Simulation summary

Be2NaCsF6 in C2/c was studied in r2SCAN, where its energy separation ΔE to the next valence band equals 0.09 eV. Within r²SCAN+rVV10, Nb2VSe2S4 in P3m1 is found to have a mean atomic volume of 20.6 Å^3/atom.